Computed values

SrSi6N8 (Imm2) | DFT (r2SCAN) | density ρ 3.48 g/cc | decomposition energy ΔE_d (compound minus competing phases) -4 meV atom⁻¹ | cohesive energy of the solid 5.83 eV per atom
SrMgCl4 (I41/a) | r²SCAN+rVV10 | magnetic moment 0.00 Bohr magnetons per atom